Simulation summary

Ga$_{2}$Ti$_{6}$P (space group P$\bar{6}$2m); r²SCAN; crystal density 5.32 g/cc; decomposition energy ΔE$_{d}$ (compound minus competing phases) -10 meV/atom; atomisation energy per atom 4.85 eV per atom; D(E$_{F}$) 0.68 per eV per atom
palmierite-type V$_{2}$Sr$_{3}$O$_{8}$; r2SCAN+rVV10; crystal density 4.54 g/cc; decomposition energy ΔE$_{d}$ (compound minus competing phases) -95 meV/atom; atomisation energy per atom 6.14 eV per atom
CuMn$_{2}$P$_{2}$O$_{8}$ (space group P2$_{1}$/c); r2SCAN+U; crystal density 3.88 g/cc; decomposition energy ΔE$_{d}$ (compound minus competing phases) 26 meV/atom
Fe$_{3}$MnZr$_{2}$ (space group R$\bar{3}$m); r²SCAN; crystal density 7.41 g/cc; decomposition energy ΔE$_{d}$ (compound minus competing phases) 5 meV/atom; atomisation energy per atom 4.95 eV per atom; D(E$_{F}$) 0.34 per eV per atom